## hexagonal Gd$_3$YCd$_{12}$ (#187)
DFT-HSE06 results
net magnetic moment μ: 1.4 Bohr magnetons per atom

## O'3-NaNiO2 (C2/m), +1.5% biaxial strain in the (001) plane
DFT (LDA) results
net magnetic moment μ: 0.2 Bohr magnetons per atom